Calculated properties

* Ge(100)-(2×1), with one OH and one H on each dimer, and every OH on the same side of the row, C atom (in C4H13N2Si; bonded to 3 H and N; one of 4 alike) of the adsorbed product of the step O-H* + SiH(NMe2)3 → O-SiH(NMe2)2* + HNMe2, coverage 0.78 per nm²: PBEsol ΔSCF on r²SCAN+rVV10 geometries (remark: not checked against measurements; the product may have lower forms) core-level C 1s binding-energy shift (relative to C bonded to 3 H and N in gaseous SiH(NMe2)3) -0.57 eV
* SiO<sub>2</sub> on (11-20)-oriented SiC (4H polytype), C atom (bonded to 3 Si at 1.77 to 1.79 Å; 2.2 Å from the defect's centre; 0.7 Å into the 4H-SiC from the interface) at a Si vacancy with added 2 H (charge -2; 2.2 Å into the 4H-SiC from the interface) in a stack: HSE06 ΔSCF (remark: atoms' shifts narrowly missed their lab check; one small model of the interface) core-level C 1s binding-energy shift (relative to the same atom without the defect) -2.78 eV
* Si0.5Ge0.5(100)-(2×1), with one H on each dimer atom, C atom (in CH3Zn; bonded to 3 H and Zn) of reacted ZnMe2 (split into CH3Zn (on Ge) and CH3 (on Si)), coverage 0.82 per nm²: HSE06 ΔSCF on r²SCAN+rVV10 geometries (remark: not checked against measurements; one random arrangement of the alloy; other products may be lower; a charge-transfer final state, so the main line may lie higher) core-level C 1s binding-energy shift (relative to C bonded to 3 H and Zn in gaseous ZnMe2) -1.00 eV
* bare MgO(100) surface, C atom (in C4F5; bonded to 2 F and C) of reacted hexafluorobutadiene (split into C4F5 (on Mg and O) and F (on Mg)), surface coverage 0.71 nm⁻²: HSE06 ΔSCF on r²SCAN+rVV10 geometries (remark: not checked against measurements; other products may be lower; less sure, as electrons probably drifted into a level that the hole pulls down) core-level C 1s binding-energy shift (relative to C bonded to 2 F and C in gaseous C4F6) -1.67 eV
* β-Si3N4(0001) with 6.0 NH2 and 6.0 NH per nm², C atom (in a molecule with no bond to the surface; bonded to 3 H and N; one of 6 alike) of intact adsorbed HfCp(NMe2)3, coverage 0.67 per nm²: PBEsol ΔSCF on r²SCAN+rVV10 geometries (remark: not checked against measurements) core-level C 1s binding-energy shift (relative to C bonded to 3 H and N in gaseous HfCp(NMe2)3) -0.59 eV
* adsorbate-free Cu(111), C atom (bonded to 3 H and N) of intact adsorbed HNEtMe, surface coverage 1.14 nm⁻²: r²SCAN ΔSCF on r²SCAN+rVV10 geometries (remark: not checked against measurements) core-level C 1s binding-energy shift (relative to C bonded to 3 H and N in gaseous HNEtMe, after adding the adsorbate-free surface's work function) -0.65 eV, initial-state part of the C 1s shift (relative to C bonded to 3 H and N in gaseous HNEtMe, after adding the adsorbate-free surface's work function) 1.61 eV, final-state (screening) part of the C 1s shift (relative to C bonded to 3 H and N in gaseous HNEtMe, after adding the adsorbate-free surface's work function) -2.26 eV
* hydroxylated monoclinic HfO2(001), with 7.6 bridging OH per nm², C atom (bonded to 3 H and C; one of 2 alike) of intact adsorbed iPrOH, coverage 0.95 per nm²: r²SCAN ΔSCF on r²SCAN+rVV10 geometries (remark: not checked against measurements) core-level C 1s binding-energy shift (relative to C bonded to 3 H and C in gaseous iPrOH, a mean over 2 such atoms) -0.15 eV, initial-state part of the C 1s shift (relative to C bonded to 3 H and C in gaseous iPrOH, a mean over 2 such atoms) 0.86 eV, final-state (screening) part of the C 1s shift (relative to C bonded to 3 H and C in gaseous iPrOH, a mean over 2 such atoms) -1.01 eV
* TiO<sub>2</sub>(001) (anatase, hydroxylated, terminal OH at 4.7 nm⁻²), C atom (in C7H11NTi; bonded to H, 2 C and Ti; one of 5 alike) of the adsorbed product of the step O-H* + O-Ti(C5H5)(NMe2)2* → (O)2Ti(C5H5)(NMe2)* + HNMe2 (earlier: TiCp(NMe2)3 binds at O-H and loses NMe2 as HNMe2), surface coverage 0.78 nm⁻²: r²SCAN ΔSCF on r²SCAN+rVV10 geometries (remark: not checked against measurements; the real surface's full reconstruction is left out; the product may have lower forms) core-level C 1s binding-energy shift (relative to C bonded to H, 2 C and Ti in gaseous TiCp(NMe2)3) 0.03 eV, initial-state part of the C 1s shift (relative to C bonded to H, 2 C and Ti in gaseous TiCp(NMe2)3) 0.94 eV, final-state (screening) part of the C 1s shift (relative to C bonded to H, 2 C and Ti in gaseous TiCp(NMe2)3) -0.91 eV
* 4H-SiC (P6<sub>3</sub>mc), Al<sub>Si</sub>–Cl<sub>C</sub> complex, 4H polytype, charge +2, on the Si site with 4 C at 1.88 to 1.89 Å and the C site with 4 Si at 1.89 Å, atom: C with 3 Si at 1.85 to 1.88 Å and 1 Al at 1.91 Å, 1.9 Å from the defect: r²SCAN ΔSCF (remark: such values missed their lab check) core-level C 1s binding-energy shift (relative to the same site in the perfect crystal) 0.15 eV, core-level C 1s binding-energy shift (relative to the mean over C's sites in the perfect crystal) 0.13 eV, initial-state part of the C 1s shift (relative to the same site in the perfect crystal) 0.14 eV, final-state (screening) part of the C 1s shift (relative to the same site in the perfect crystal) 0.01 eV
* bare monoclinic-phase ZrO<sub>2</sub> (-111) substrate, C atom (bonded to 2 H, C and Al; C-C 1.54 Å, C-Al 1.98 Å) of intact adsorbed AlEt3, surface coverage 0.75 nm⁻²: r²SCAN ΔSCF on r²SCAN+rVV10 geometries (remark: not checked against measurements) core-level C 1s binding-energy shift (relative to C bonded to 2 H, C and Al in gaseous AlEt3) -1.37 eV, initial-state part of the C 1s shift (relative to C bonded to 2 H, C and Al in gaseous AlEt3) -0.43 eV, final-state (screening) part of the C 1s shift (relative to C bonded to 2 H, C and Al in gaseous AlEt3) -0.94 eV
* OH-terminated amorphous InGaZnO<sub>4</sub> (6.9 OH nm⁻²), C atom (in C6H18HfN3; bonded to 3 H and N; C-N 1.47 Å) of the adsorbed product of the step O-H* + Hf(NMe2)4 → O-Hf(NMe2)3* + HNMe2, surface coverage 0.86 nm⁻²: HSE06 ΔSCF on r²SCAN+rVV10 geometries (remark: not checked against measurements; one small patch, and a learned potential made the glass; the surface is metastable, as it has a lower form; the product may have lower forms) core-level C 1s binding-energy shift (relative to C bonded to 3 H and N in gaseous Hf(NMe2)4, a mean over 8 such atoms) -0.07 eV
* Ir(111), with a quarter layer of O in fcc hollows (2×2), C atom (bonded to 3 H and C) of intact adsorbed HNEtMe, coverage 0.98 per nm²: RPBE ΔSCF on r²SCAN+rVV10 geometries (remark: not checked against measurements; the hole is probably overscreened in this small cell) core-level C 1s binding-energy shift (relative to C bonded to 3 H and C in gaseous HNEtMe, after adding the adsorbate-free surface's work function) 0.10 eV